Simulation summary

| Compound | Symmetry | Theory | Result |
|---|---|---|---|
| monoclinic Sr₅Ni₂Zn₅ | C2/m, No. 12 | r²SCAN | average Bader charge of Sr 1.27 e; average Bader charge of Ni -0.96 e; average Bader charge of Zn -0.89 e |
| tetragonal GdCr₂Si₂ | I4/mmm, No. 139 | r²SCAN | average Bader charge of Gd 1.53 e; average Bader charge of Cr 0.45 e; average Bader charge of Si -1.21 e |
| tetragonal Na₂[B(OH)₄]Cl | P4/nmm, No. 129 | r²SCAN | average Bader charge of Na 0.89 e; average Bader charge of H 0.57 e; average Bader charge of B 2.43 e; average Bader charge of O -1.42 e; average Bader charge of Cl -0.80 e |
| Sc6InS3 | P21/m | r²SCAN | average Bader charge of Sc 1.22 e; average Bader charge of In -1.89 e; average Bader charge of S -1.81 e |
| orthorhombic Hf₆Zr₃N | Cmc2₁, No. 36 | r²SCAN | average Bader charge of Hf 0.03 e; average Bader charge of Zr 0.60 e; average Bader charge of N -1.98 e |
| RbZnNpS3 | Cmcm | r²SCAN+rVV10 | average Bader charge of Rb 0.83 e; average Bader charge of Zn 0.84 e; average Bader charge of Np 1.87 e; average Bader charge of S -1.18 e |
| KCaBr3 | Cmcm | r²SCAN+rVV10 | average Bader charge of K 0.85 e; average Bader charge of Ca 1.56 e; average Bader charge of Br -0.81 e |
| Sr4BiNTe | I4mm | r²SCAN+rVV10 | average Bader charge of Sr 1.39 e; average Bader charge of Bi -2.02 e; average Bader charge of N -2.01 e; average Bader charge of Te -1.54 e |
| monoclinic K₃PuSe₄ | P2/c, No. 13 | r²SCAN+rVV10 | average Bader charge of K 0.80 e; average Bader charge of Pu 1.79 e; average Bader charge of Se -1.05 e |
| tetragonal ZrPd₁₂Al₃ | P4/mmm, No. 123 | r²SCAN | average Bader charge of Zr 1.82 e; average Bader charge of Pd -0.57 e; average Bader charge of Al 1.69 e |
| La3Pt8Ge | R3m | r²SCAN | average Bader charge of La 1.64 e; average Bader charge of Pt -0.64 e; average Bader charge of Ge 0.21 e |
| Sr2RhPtAl4 | Amm2 | r²SCAN | average Bader charge of Sr 1.35 e; average Bader charge of Rh -3.60 e; average Bader charge of Pt -3.79 e; average Bader charge of Al 1.17 e |
| triclinic Co₂PuI₈ | P1̄, No. 2 | r²SCAN+U+rVV10 | average Bader charge of Co 0.85 e; average Bader charge of Pu 1.79 e; average Bader charge of I -0.44 e |
| orthorhombic YCu₂In | Pmma, No. 51 | r²SCAN | average Bader charge of Y 1.60 e; average Bader charge of Cu -0.45 e; average Bader charge of In -0.69 e |
| triclinic K₂NiI₄ | P1̄, No. 2 | r²SCAN+U+rVV10 | average Bader charge of K 0.84 e; average Bader charge of Ni 0.75 e; average Bader charge of I -0.61 e |
| tetragonal SnF₄ | I4₁/a, No. 88 | r²SCAN | average Bader charge of Sn 2.86 e; average Bader charge of F -0.71 e |
| monoclinic C₂H₂Cu₃I₂N₃ | P2/c, No. 13 | r²SCAN+rVV10 | average Bader charge of Cu 0.47 e; average Bader charge of C 1.06 e; average Bader charge of N -1.00 e; average Bader charge of H 0.14 e; average Bader charge of I -0.40 e |
| CsVO(SO4)2 | P21/c | r²SCAN | average Bader charge of Cs 0.94 e; average Bader charge of V 2.34 e; average Bader charge of S 4.07 e; average Bader charge of O -1.27 e |
| rhombohedral Ir₃Zn₂Ga₂ | R3̄m, No. 166 | r²SCAN | average Bader charge of Ir -0.87 e; average Bader charge of Zn 0.53 e; average Bader charge of Ga 0.77 e |
| TmCd2SbO6 | R3 | r²SCAN | average Bader charge of Tm 2.23 e; average Bader charge of Cd 1.30 e; average Bader charge of Sb 3.07 e; average Bader charge of O -1.32 e |
| tetragonal MgPt₃Zn₂ | P4/mmm, No. 123 | r²SCAN | average Bader charge of Mg 1.62 e; average Bader charge of Pt -0.99 e; average Bader charge of Zn 0.67 e |
| monoclinic BiGaCr₂S₆ | P2₁/m, No. 11 | r²SCAN | average Bader charge of Bi 1.35 e; average Bader charge of Ga 1.32 e; average Bader charge of Cr 1.42 e; average Bader charge of S -0.92 e |
| PdPt3In | Pnma | r²SCAN | average Bader charge of Pd -0.01 e; average Bader charge of Pt -0.37 e; average Bader charge of In 1.11 e |
| monoclinic AgP₂ | C2/m, No. 12 | r²SCAN | average Bader charge of Ag 0.24 e; average Bader charge of P -0.12 e |
| rhombohedral K₄CeY₃Te₈ | R3̄m, No. 166 | r²SCAN+rVV10 | average Bader charge of K 0.79 e; average Bader charge of Ce 1.71 e; average Bader charge of Y 1.89 e; average Bader charge of Te -1.32 e |
| tetragonal La₂Pd₄As₃P | P4̄m2, No. 115 | r²SCAN | average Bader charge of La 1.65 e; average Bader charge of Pd -0.40 e; average Bader charge of As -0.41 e; average Bader charge of P -0.48 e |
| Ni21Sn2B6 | Fm-3m | r²SCAN | average Bader charge of Ni 0.02 e; average Bader charge of Sn 0.68 e; average Bader charge of B -0.30 e |
| Y12Fe6Ge | Im-3 | r²SCAN | average Bader charge of Y 1.17 e; average Bader charge of Fe -1.81 e; average Bader charge of Ge -2.36 e |
| monoclinic Mg₂CuGa₂ | C2/m, No. 12 | r²SCAN | average Bader charge of Mg 1.56 e; average Bader charge of Cu -0.92 e; average Bader charge of Ga -1.10 e |
| tetragonal Sr₂Pd₄AgBi₃ | P4̄m2, No. 115 | r²SCAN+rVV10 | average Bader charge of Sr 1.44 e; average Bader charge of Pd -0.63 e; average Bader charge of Ag -0.15 e; average Bader charge of Bi -0.06 e |
| hexagonal GeTa₃S₆ | P6₃/mcm, No. 193 | r²SCAN | average Bader charge of Ge 0.97 e; average Bader charge of Ta 1.70 e; average Bader charge of S -1.01 e |
| hexagonal MgZr₅Sb₃ | P6₃/mcm, No. 193 | r²SCAN | average Bader charge of Mg 1.08 e; average Bader charge of Zr 0.84 e; average Bader charge of Sb -1.64 e |